Computed values

Formula  System  Method  Remark  Result
single Ni adatom on a freestanding 1T-PtSe2 monolayer  -  DFT-HSE06  not checked against measurements  binding energy of the free neutral atom to the sheet (positive if bound) 1.79 eV
amorphous HfO2 with 15.1 HF nm⁻² adsorbed on the clean surface  1.20 nm² surface cell  r2SCAN+rVV10  a rebuilt layer, which a real surface needn't reach; from a provisional projection; one patch of a glass that a learned potential made  average O-Hf back-bond ICOHP before surface modification (bonds that stay intact, surface O that receives 1 added H) -5.47 eV; bond-averaged ICOHP for intact back bonds from surface O with 1 added H to neighboring Hf, after modification -4.00 eV